We ran HSE06 hybrid DFT on ZnCu3 (Fm-3m) and found that its lowest zone-center optical phonon frequency (negative if imaginary) is 149.3 1/cm. When corundum-type indium sulfide (-3% biaxial strain in the (11-20) plane, other dimensions held) is calculated with r2SCAN meta-GGA, the lowest zone-center optical phonon frequency (negative if imaginary) is 66.56 1/cm.